Simulation summary

We ran a learned potential, on a structure that the potential relaxed and DFT didn't on PrReSi (P4/nmm) and found that its equilibrium volume V0 from ML force field relaxation only (no DFT relaxation) is 20.19 Å³ per atom, its E_f (MLIP energy and geometry, not DFT-relaxed) is -0.403 eV atom⁻¹ and its ΔE_MLIP vs. competing phases (MLIP-relaxed, not DFT-relaxed) is 118 meV/atom.